clean monoclinic ZrO2(-111) slab, I atom (bonded to Hf, and to 2 Zr of the surface) of intact adsorbed HfI4, 0.75 nm⁻² coverage | r2SCAN ΔSCF on r2SCAN+rVV10 geometries (remark: not checked against measurements) | I 3d5/2 core-level shift (CLS) from the line of I bound to Hf in gas-phase HfI4: -1.84 eV | initial-state contribution to the I 3d5/2 core-level shift relative to I bonded to Hf in gas-phase HfI4: -0.63 eV | final-state contribution to the I 3d5/2 core-level shift relative to I bonded to Hf in gas-phase HfI4: -1.21 eV